Simulation summary

[hybrid DFT (HSE06)] AgZnInTe3 (C2221), carriers: holes: smallest eigenvalue of the HSE06 hole effective mass tensor = 0.40 m0, HSE06 hole effective mass along the heaviest direction = 0.52 m0, assured hole DOS mass mdh calculated with the HSE06 hybrid functional = 0.46 m0, valence band complexity factor Nv*K* from HSE06 = 1.0, assured hole Fermi surface complexity factor (HSE06) = 1.0, minimum vertical separation between the two highest valence bands near the VBM (HSE06) = 0.03 eV
[DFT (r2SCAN)] Nd5Pd2Bi (I4/mcm): ΔHf = -0.7 eV per atom
[a learned potential (on structures that it relaxed and DFT didn't)] double perovskite strontium copper tellurate, ion: O, by: vacancy, directions: 1: activation energy for oxygen migration by the vacancy mechanism along the most favourable path, from a machine-learned interatomic potential = 1.50 eV
[DFT (r2SCAN)] trigonal PbGe2O6 (P-31m, No. 162): ΔHf = -1.5 eV per atom
[DFT (r2SCAN)] ErPt (Pnma), (210) surface: surface energy per unit area = 1.2 J/m2
[DFT (r2SCAN)] orthorhombic GdCuGa2 (Cmcm, No. 63): bulk modulus = 91 GPa
[DFT (r2SCAN)] (01-1)-oriented triclinic Ca3Mn2Ir2O12 surface (P1, No. 1): surface energy per unit area = 1.1 J/m2
[DFT (r2SCAN)] (001)-oriented monoclinic Mn3Pt7 surface (C2/m, No. 12): vacuum work function = 4.8 eV